Compound, Case, Functional, Remark, Result
gaseous ScBr, name: scandium monobromide, CCSD(T)//ωB97X-D3(BJ), not checked against measurements, anion vertical detachment energy 1.44 eV
OH-terminated bixbyite Y2O3(111) with a bridging OH density of 3.1 nm⁻², surface Y atom (bonded to 5 O; 1.2 Å below the surface's top heavy atom; one of 3 alike), PBEsol ΔSCF on r2SCAN+rVV10 geometries, "its lab check passed, but had no case like this; its calibration, in a metal, may not carry over; less sure for a transition metal in a compound", "core-level Y 3d5/2 binding energy (from the vacuum level, calibrated to one measured line) 159.95 eV"
bare Ru(0001), "reaction HfI4 → HfI3* + I* at a full inhibitor layer of aniline (bound by aniline → C6H6N* + ½ H2; 1.9 per nm²), less one molecule per cell,, 1.57 nm² cell, gas at 10 Pa", transition-state theory on optB88-vdW//r2SCAN+rVV10, not checked against measurements; other bonds change too; with estimated vibrations, "Arrhenius activation energy of the reaction from the adsorbed state (250 °C) 0.11 eV; log10 of the rate constant of the reaction from the adsorbed state in s⁻¹ (250 °C) 12.0; log10 of the reverse rate constant in s⁻¹ (250 °C) 11.6; log10 of the forward rate per site in s⁻¹, ignoring the reverse reaction (250 °C) 3.9"
β-Si3N4(0001) surface with 6.0 NH2/nm² and 6.0 NH/nm², "reaction N-H* + SiMe(NMe2)3 → N-SiMe(NMe2)2* + HNMe2 (first ligand exchange), lateral cell area of 1.50 nm²", rev-vdW-DF2//r2SCAN+rVV10, not checked against measurements, "adsorption energy before reaction (negative if bound) -0.55 eV; reaction energy (from the separated reactants to the separated products) -0.29 eV; reaction energy (from the separated reactants to the adsorbed products, before desorption) -0.60 eV; desorption energy of the gaseous product 0.32 eV"
amorphous SiO2 with 4.1 OH per nm², "reaction O-H* + Ru(C6H6)(chd) → O-Ru(chd)(C6H6·H)* (Ru(C6H6)(chd) = (benzene)(1,3-cyclohexadiene)ruthenium), 1.45 nm² cell", rev-vdW-DF2//r2SCAN+rVV10, not checked against measurements; one patch of a glass that a learned potential made; the slab has a lower form, reaction energy (from the separated reactants to the adsorbed products) -0.14 eV
isolated HfO2(111) slab of 5 cation planes constructed from the rhombohedral R3 phase, "indexed on a 5.1 × 5.1 × 5.1 Å cell, with 4 H2O taken up on each face per 44 Å² cell, faces named by its polarization as cut", r2SCAN+rVV10, "not checked against measurements; the film left that phase as it relaxed, and what it became depends on the search", mean bond length in cation layer 1 (counted from the polarization's positive face) 2.096 Å; mean bond length in cation layer 2 (counted from the polarization's positive face) 2.103 Å; mean bond length in cation layer 3 (counted from the polarization's positive face) 2.105 Å; mean bond length in cation layer 4 (counted from the polarization's positive face) 2.102 Å; mean bond length in cation layer 5 (counted from the polarization's positive face) 2.109 Å
CH3N(CH3)CH2C(CH3)O on Cu(111), -, detailed balance with unit sticking on rev-vdW-DF2, this method missed its lab check on binding energies, log10 of the desorption rate constant in s⁻¹ (200 °C) 9.5; log10 of the desorption rate constant in s⁻¹ (300 °C) 10.9; log10 of the desorption rate constant in s⁻¹ (400 °C) 11.9
a-InGaZnO4 at a low density of 5.24 g/cm³, "O atom (bonded to 1 Ga and 3 Zn; 3.61 Å from the defect) at interstitial H (charge -1; as H on metal; nearest metals Ga at 1.6 Å, Zn at 3.1 Å, Zn at 3.2 Å, Ga at 3.2 Å and Zn at 3.3 Å)", LAK on r2SCAN geometries, such values missed their lab check; a learned potential made the glass; usually not the lowest form at this charge, quadrupole coupling C_Q of ¹⁷O 2.01 MHz
CH3NH on Ni/Si-terminated NiSi(111), -, r2SCAN+rVV10//rev-vdW-DF2, the same calculation in rev-vdW-DF2 missed its lab check, "formation energy (against CH4(g), NH3(g) and H2(g)) -0.23 eV"
clean (0001) surface of cobalt, "surface Co atom (bonded to 9 Co, and to S of the adsorbate; 0.1 Å above the adsorbate-free surface's top heavy atom; one of 2 alike) beside intact adsorbed MeSH, coverage = 1.19/nm2", r2SCAN on r2SCAN+rVV10 geometries, "at best metastable, as a reacted form is lower", "Bader charge of Co (ground state) 0.04 e; Bader charge of Co (with the core hole, counting its charge) -0.05 e; local spin moment of Co (ground state) 1.65 μB; local spin moment of Co (with the core hole) 0.43 μB"
gas-phase silyl group transfer between IrCl3 and SiH4 producing Ir(SiH3)Cl2 and HCl, -, PW6B95-D3(BJ)//ωB97X-D3(BJ), not checked against measurements; strong spin-orbit coupling is left out, "transition-state enthalpy at 298 K (relative to the separated reactants, triplet path, step 2 of 2) -45.2 kJ/mol"
a-Al2O3 with F coverage of 7.2 nm⁻², "surface Al atom (bonded to F and 4 O, and to N of the adsorbate; 1.7 Å below the adsorbate-free surface's top heavy atom) beside intact adsorbed NH3, coverage = 0.90/nm2", HSE06 ΔSCF on r2SCAN+rVV10 geometries, "its lab check passed, but had no case like this; one small patch, and a learned potential made the glass; the surface is metastable, as it has a lower form; its calibration, in a metal, may not carry over; a bond of the surface opens", "core-level Al 2p3/2 binding energy (from the vacuum level of the adsorbate-free surface, calibrated to one measured line) 81.72 eV"
"NH2/H-terminated AlN(10-10) (one NH2 on each surface Al, one H on each surface N)", "band of the bend of NH bonded to three Al (the 3rd highest in wavenumber of 4 such; one mode per cell) at the reacting site after the step N-H* + SiMe3(NMe2) → N-SiMe3* + HNMe2, A_cell = 0.9 nm²", rev-vdW-DF2, the product may have lower forms, harmonic wavenumber 920 cm-1
amorphous phase of In-Ga-Zn-O with 1:2:1 cation stoichiometry, "Zn atom (bonded to 5 O at 1.97 to 2.28 Å), non-defective cell, melt-quench realization 2", r2SCAN with semicore states, such values missed their lab check; a learned potential made the glass, quadrupole coupling C_Q of ⁶⁷Zn 21.7 MHz
"aqueous Si(OSiH3)3-NHSiH3 + HF reaction (Si–N cleavage, silicon oxynitride cluster model)", "3 added explicit waters, c(etchant) = 1 mol/L, along the associative path", ωB97M-V/SMD//B3LYP-D4, this method missed its lab check, electronic energy of the product complex relative to the separated reactants -88.7 kJ/mol
AlHCl* → AlCl* + H* on the Al-terminated Al3Ta(110) surface, -, rev-vdW-DF2, this method missed its lab check; the top lies below the separated reactants or products, activation barrier from the adsorbed reactant 0.60 eV